Simulation summary

Compound & System & Method & Hirshfeld charge on the Ru in the product [e] \\
\hline
gas-phase oxidative addition Ru(chd)(CO)2 + HF → RuH(chd)F(CO)2 & chd: 1,3-cyclohexadiene & ωB97X-D3(BJ) & 0.34 \\
gas-phase oxidative addition of H$_{2}$S to Ru(CO)$_{3}$ to form RuH(SH)(CO)$_{3}$ & - & ωB97X-D3(BJ) & 0.22 \\